Simulation summary

InAlAsSb (Pmm2, No. 25), -1.2% uniaxial strain along [010] | BEEF-vdW | volume 30 Å³/atom
BeZn3TeS3 (R3m) | HSE06 | lowest optical phonon at the zone centre (negative if imaginary) 81.06 cm⁻¹
YBS3 (C2/m, No. 12) | PBEsol | bulk modulus 80 GPa
Zr3Sc3Ru2Au4 (I4/mmm) | HISS | volume 19 Å³/atom
Zr3RuZn2 (P4/mmm, No. 123) | LDA | volume 17 Å³/atom
In2PbCl6 (R3, No. 146) | PET-MAD-S 1.6 (machine-learned potential) (remark: without LO-TO splitting) | top optical phonon 281 cm-1
SrNiGe (P4/nmm) | PBEsol (remark: without LO-TO splitting) | top optical phonon 225 cm-1
barium indate (P21/c, No. 14) | r2SCAN | hole mass (harmonic mean over directions) 2.507 m_e
ordered Mg0.5Cd0.5S (R3m, No. 160), -0.5% uniaxial strain along [0001] | WC | volume 24 Å³/atom
Ge5Si (Imm2, No. 44) | r2SCAN | lattice constant a 3.981 Å | lattice constant b 11.94 Å | lattice constant c 5.630 Å | density 4.854 g/cm³ | mean distance to the nearest neighbour 2.420 Å
Ag2CuAl (P4/mmm, No. 123) | r²SCAN+SOC | density of states within about 0.4 eV of the Fermi level 0.278 states/eV per atom
Au2Al3 (P-3m1, No. 164), on the lattice of Pt2Al3 | HSE06 | density of states within about 0.2 eV of the Fermi level 0.192 states/eV per atom
Ba3NiO4 (R-3c, No. 167), +2.4% uniaxial strain along [11-20] | r²SCAN+rVV10 | net moment 0.2 μB/atom
ordered Si0.4375Ge0.5625 (P3m1, No. 156), +1.6% uniaxial strain along [0001] | r2SCAN | volume 22 Å³/atom
W2V2CN3 (Cmmm, No. 65), on the lattice of Ti2V2CN3 | r²SCAN+rVV10 | density of states within about 0.2 eV of the Fermi level 0.663 states/eV per atom
Sr3SSe2 (Immm, No. 71) | PBEsol | volume 29 Å³/atom
Hf2ZrGa3 (Cmmm, No. 65) | WC | density of states within about 0.2 eV of the Fermi level 0.645 states/eV per atom
ZrHfNiSi3 (Amm2, No. 38) | MS-B86bl | volume 16 Å³/atom
Ag2HgGeSe2Te2 (Fmm2), +3% uniaxial strain along [100] | SG4 | energy relative to the unstrained cell 2.243 meV/atom | uniaxial stress, positive in tension 0.830 GPa
Hg4STe3 (R3m), on the lattice of Cd4STe3 | LDA | density of states within about 0.2 eV of the Fermi level 0.061 states/eV per atom
Cs2YbCl4 (I4/mmm), at 4.5 GPa | SevenNet-0 (machine-learned potential) | volume 31 Å³/atom
PdCu4Sb (F-43m), at 8 GPa | r²SCAN+rVV10 | density of states within about 0.2 eV of the Fermi level 0.368 states/eV per atom
Mn3AsTe4 (I-42m, No. 121) | PBEsol+DMFT (remark: not the ground state) | largest lasting moment of a d shell in the paramagnet 4.131 μB | largest instantaneous moment of a d shell 4.186 μB
Zr6PtSb2 (P-62m, No. 189) | rev-vdW-DF2 (remark: doubtful: it includes the strain energy of another functional's geometry) | energy of formation -0.7 eV/atom
ScAgSe2 (P-3m1) | r2SCAN | elastic constant C33 108.5 GPa | elastic constant C44 12.60 GPa | Poisson's ratio (Hill average) 0.357 | longitudinal speed of sound in a polycrystal 4.069 km/s | transverse speed of sound in a polycrystal 1.917 km/s | elastic Debye temperature 229.9 K
TiV2TaSi4 (Pmm2, No. 25) | PBEsol | phonon-limited resistivity at 300 K 19 μΩ cm
Cd2Mg2STeSe2 (Amm2, No. 38) | r2SCAN | mean electronic relative permittivity 5.315 | long-wavelength refractive index (mean over directions) 2.305
B2 lithium auride, 1 + 1 superlattice | PBEsol | volume 14 Å³/atom
RaSr2Se3 (P-3m1, No. 164) | r2SCAN | lattice constant a 4.563 Å | lattice constant c 11.24 Å | density 5.228 g/cm³ | mean distance to the nearest neighbour 3.203 Å | shortest distance from Se to its first shell of neighbours 3.171 Å | longest distance from Se to its first shell of neighbours 3.360 Å
AgCuInGaTe4 (I-4, No. 82) | LDA | volume 29 Å³/atom
cadmium diarsenide (I4122, No. 98) | PBEsol | bulk modulus 45 GPa
SnCuGe (F-43m, No. 216) | PBEsol (remark: without LO-TO splitting) | top optical phonon 154 cm-1